Calculated properties

1. TlCuUTe₄ in No. 11: r2SCAN+rVV10 shortest Cu–Te distance 2.53 angstrom, shortest U–Te distance 2.99 angstrom, shortest Tl–Te distance 3.39 angstrom
2. La₄MgRh in No. 216: r2SCAN shortest La–Rh distance 2.95 angstrom, Mg–Mg nearest-neighbor distance 3.17 angstrom, shortest La–Mg distance 3.51 angstrom
3. Sc₂MnCo₃ in No. 194: r2SCAN Co–Co nearest-neighbor distance 2.41 angstrom, shortest Mn–Co distance 2.51 angstrom, shortest Sc–Mn distance 2.90 angstrom
4. ZnMnSiO₅ in No. 2: r2SCAN+U shortest Si–O distance 1.60 angstrom, shortest Mn–O distance 1.85 angstrom, shortest Zn–O distance 1.93 angstrom
5. Au5Al2Bi in Immm: r2SCAN shortest Au–Al distance 2.55 angstrom, shortest Au–Bi distance 2.90 angstrom
6. BaZnP₁₄ in No. 62: r2SCAN P–P nearest-neighbor distance 2.18 angstrom, shortest Zn–P distance 2.42 angstrom, shortest Ba–P distance 3.21 angstrom
7. FeNbO₃F in No. 11: r2SCAN+U shortest Nb–O distance 1.78 angstrom, shortest Fe–O distance 1.95 angstrom, shortest Nb–F distance 2.13 angstrom
8. Cs₃NbPoS₃ in No. 160: r2SCAN+rVV10 shortest Nb–S distance 2.27 angstrom, shortest Nb–Po distance 2.76 angstrom, shortest Cs–S distance 3.53 angstrom
9. La₅Sb₃ in No. 193: r2SCAN+rVV10 shortest La–Sb distance 3.22 angstrom, La–La nearest-neighbor distance 3.32 angstrom
10. La2NiPdP2 in P-6m2: r2SCAN shortest Ni–P distance 2.40 angstrom, shortest Pd–P distance 2.40 angstrom, shortest La–Ni distance 3.11 angstrom
11. FrSm(SeO4)2 in P-3: r2SCAN shortest Se–O distance 1.62 angstrom, shortest Sm–O distance 2.31 angstrom, shortest Fr–O distance 3.35 angstrom
12. HfTi₅Pt₆ in No. 65: r2SCAN Ti–Ti nearest-neighbor distance 2.70 angstrom, shortest Ti–Pt distance 2.75 angstrom, shortest Hf–Pt distance 2.82 angstrom